DFT results

- an O vacancy in amorphous In-Ga-Zn oxide (In:Ga:Zn = 1:4:1), 174-atom sample no. 3: DD-PBE0 + transition-state theory with r2SCAN prefactors (remark: a learned potential made the glass; not checked against measurements) lg(D / cm² s⁻¹) at 100 °C, Fermi level at EC, with trapping at charge 0 -37.6, lg(D / cm² s⁻¹) at 200 °C, Fermi level at EC, with trapping at charge 0 -29.8, lg(D / cm² s⁻¹) at 300 °C, Fermi level at EC, with trapping at charge 0 -24.7, lg(D / cm² s⁻¹) at 400 °C, Fermi level at EC, with trapping at charge 0 -21.1
- oxygen vacancy in amorphous indium–gallium oxide (In:Ga atomic ratio 1:5), structure 3, 180 atoms per cell: DD-PBE0 + transition-state theory with r2SCAN prefactors (remark: a learned potential made the glass; not checked against measurements; corrected for the glass's own relaxation) defect diffusivity at 100 °C in charge state +2, as log10(D in cm²/s) -27.0, defect diffusivity at 200 °C in charge state +2, as log10(D in cm²/s) -21.6, defect diffusivity at 300 °C in charge state +2, as log10(D in cm²/s) -18.1, defect diffusivity at 400 °C in charge state +2, as log10(D in cm²/s) -15.6
- interstitial H in amorphous In-Ga-Zn-O with an In:Ga:Zn atomic ratio of 5:1:3, structure 1, 168 atoms per cell: DD-PBE0 + transition-state theory with r2SCAN prefactors (remark: a learned potential made the glass; the activation energy is too high, to judge by measurements) defect diffusivity at 100 °C in charge state +1, as log10(D in cm²/s) -17.1, defect diffusivity at 200 °C in charge state +1, as log10(D in cm²/s) -13.8, defect diffusivity at 300 °C in charge state +1, as log10(D in cm²/s) -11.6, defect diffusivity at 400 °C in charge state +1, as log10(D in cm²/s) -10.1
- oxygen vacancy in amorphous gallium–zinc oxide (Ga:Zn atomic ratio 1:5), structure 7, 150 atoms per cell: HISS + transition-state theory with r2SCAN prefactors (remark: a learned potential made the glass; not checked against measurements; corrected for the glass's own relaxation) defect diffusivity at 100 °C in charge state +2, as log10(D in cm²/s) -24.4, defect diffusivity at 200 °C in charge state +2, as log10(D in cm²/s) -19.6, defect diffusivity at 300 °C in charge state +2, as log10(D in cm²/s) -16.4, defect diffusivity at 400 °C in charge state +2, as log10(D in cm²/s) -14.2